DFT results

r2SCAN+rVV10 predicts that orthorhombic sodium hexachlorozirconate (P2_12_12_1) has a magnetic moment per atom of 0.0 μB/atom.

r2SCAN meta-GGA predicts that cubic ThUBe26 (F432) has a magnetic moment per atom of 0.1 μB/atom.

r2SCAN meta-GGA gives hexagonal HgNbS2 (P-6m2) a magnetic moment per atom of 0.0 μB/atom.

r2SCAN+rVV10 gives monoclinic CsTlI3 (Cm) a magnetic moment per atom of 0.0 μB/atom.

HSE06 hybrid DFT predicts that orthorhombic CuAuS (Cmcm) has a magnetic moment per atom of 0.0 μB/atom.

r2SCAN meta-GGA predicts that hexagonal YIr3Ga2 (P6/mmm) has a magnetic moment per atom of 0.0 μB/atom.

HSE06 hybrid DFT predicts that LiHgB3O6 (C2/m) has a magnetic moment per atom of 0.0 μB/atom.

r2SCAN meta-GGA predicts that Li2Au (Fm-3m) has a magnetic moment per atom of 0.0 μB/atom.

vdW-DF-cx gives SbSeBr (Pnma) a magnetic moment per atom of 0.0 μB/atom.

r2SCAN meta-GGA predicts that cubic Li4Al3Si3O12Cl (P-43n) has a magnetic moment per atom of 0.0 μB/atom.

r2SCAN+D4 predicts that orthorhombic AgBiSeS (Pmn2_1) has a magnetic moment per atom of 0.0 μB/atom.

r2SCAN meta-GGA predicts that rhombohedral Zn2In(BO3)Cl2 (R3) has a magnetic moment per atom of 0.0 μB/atom.

r2SCAN+rVV10 gives PbYCuS3 (Cmcm) a magnetic moment per atom of 0.0 μB/atom.

r2SCAN+rVV10 predicts that tetragonal indium bismuthide (P4/nmm) has a magnetic moment per atom of 0.0 μB/atom.

r2SCAN+rVV10 gives cubic NaOsAlH6 (F-43m) a magnetic moment per atom of 0.0 μB/atom.

r2SCAN+rVV10 predicts that KAuS2 (Pmmm) has a magnetic moment per atom of 0.0 μB/atom.

optB86b-vdW predicts that Al3PS3 (Pmm2) has a magnetic moment per atom of 0.0 μB/atom.

DFT (PBEsol) gives rhombohedral yttrium oxide (R-3c) a magnetic moment per atom of 0.0 μB/atom.

r2SCAN+rVV10 gives rhombohedral cesium hexafluorotantalate (R-3) a magnetic moment per atom of 0.0 μB/atom.

r2SCAN meta-GGA gives Y4AsS3 (I4/mmm) a magnetic moment per atom of 0.0 μB/atom.

r2SCAN meta-GGA predicts that monoclinic TiPN3 (C2/m) has a magnetic moment per atom of 0.0 μB/atom.

r2SCAN meta-GGA gives tetragonal BeMn2Si2O7 (P-42_1m) a magnetic moment per atom of 0.0 μB/atom.

r2SCAN+rVV10 gives orthorhombic K2CdTe2 (Immm) a magnetic moment per atom of 0.0 μB/atom.

optB86b-vdW predicts that trigonal Sr2SF2 (P-3m1) has a magnetic moment per atom of 0.0 μB/atom.

r2SCAN+rVV10 gives rhombohedral KSr2SbTe4 (R-3m) a magnetic moment per atom of 0.0 μB/atom.

r2SCAN meta-GGA gives orthorhombic MoGeSi (Cmcm) a magnetic moment per atom of 0.0 μB/atom.

r2SCAN+rVV10 predicts that hexagonal SrAgAs (P6_3/mmc) has a magnetic moment per atom of 0.0 μB/atom.

r2SCAN+rVV10 predicts that double perovskite barium indium tantalate has a magnetic moment per atom of 0.0 μB/atom.

r2SCAN meta-GGA predicts that Li8Ca3MgF16 (I4/mmm) has a magnetic moment per atom of 0.0 μB/atom.

r2SCAN meta-GGA predicts that orthorhombic MoNiSi (Pnma) has a magnetic moment per atom of 0.0 μB/atom.

r2SCAN meta-GGA predicts that trigonal RbTi2N3 (P-3m1) has a magnetic moment per atom of 0.0 μB/atom.

HSE06+D3 gives orthorhombic indium selenoiodide (Pnma) a magnetic moment per atom of 0.0 μB/atom.